DFT results

triclinic GdVSb17As5S36 in P1 was studied in HSE, where its calculated band gap equals 1.96 eV.